Q: What does SCAN+rVV10 give for Ba2In2O5 in P4/mmm?
A: The average electron effective mass is 0.21 m_e.